Simulation summary

formula  case  theory  remark  nuclear quadrupole coupling constant C_Q of ¹⁷O [MHz]  electric-field-gradient (EFG) asymmetry η
amorphous InGaZnO4  O atom (bonded to 1 In, 1 Ga and 1 Zn; 1.70 Å from the defect) at interstitial H (charge +1; as a hydroxyl; nearest metals Ga at 2.5 Å, Zn at 2.5 Å, Zn at 2.7 Å, Ga at 2.7 Å and Ga at 2.8 Å)  r2SCAN  such values missed their lab check; a learned potential made the glass; includes a lasting rearrangement of the glass  2.77  0.69